Computed values

compound  space group  case  functional  volume [Å³/atom]
Nb3N  C2221, No. 20  -  DFT (PBEsol)  14.6
Ba3Sr2(BO3)3Cl  C2221, No. 20  spin-paired calculation  DFT (r2SCAN)  16.2
LiTaO2  R3m, No. 160  -  DFT (r2SCAN)  10.2
V3FeCoPd2Zn  P4mm, No. 99  -  DFT (r2SCAN)  13.2
Cu2IrO4  P21, No. 4  -  DFT (r2SCAN)  10.3
Ra2CaMoO6  Fm-3m, No. 225  -  DFT (r2SCAN)  15.3
CuNiCoSnS4  P21/c  -  r2SCAN+rVV10  18.9
Bi2Sb2Se3  R-3m, No. 166  -  r2SCAN+D4  30.1